First-principles data

## SnHfCdSrO6 [R3, rhombohedral]
HSE06 results
calculated band gap: 4.06 eV

## K4B3N3 [P321, trigonal]
r2SCAN results
calculated band gap: 0.00 eV

## PdHgCl6 [R-3c, rhombohedral]
r²SCAN+rVV10 results
calculated band gap: 1.12 eV

## CsHgF [P4/nmm]
HSE06 results
calculated band gap: 2.44 eV

## BaBeGeO4 [I-4]
HSE06 results
calculated band gap: 5.93 eV

## AgBa3S3Cl [R3m, rhombohedral]
r2SCAN results
calculated band gap: 1.98 eV

## SrCO3 [P63mc]
HSE06 results
calculated band gap: 6.13 eV

## GaCsF4 [P4/mmm, tetragonal]
r2SCAN results
calculated band gap: 6.42 eV